Formula & Case & Functional & Remark & ¹⁷O quadrupole coupling C_Q (eQV_zz/h) [MHz] \\
\hline
InGaZnO$_4$ in the amorphous state & O atom (bonded to 1 In and 3 Zn; to 1 In and 2 Zn without the defect; 2.38 Å from the defect) at an O vacancy holding two H (charge 0; as two H on metals; the missing O was bonded to 1 In, 1 Ga and 1 Zn; nearest metals Ga at 1.8 Å, Zn at 2.2 Å, In at 2.3 Å, Zn at 2.8 Å and Ga at 3.6 Å) & HSE06 on r2SCAN geometries & such values missed their lab check; a learned potential made the glass; includes a lasting rearrangement of the glass & -3.72 \\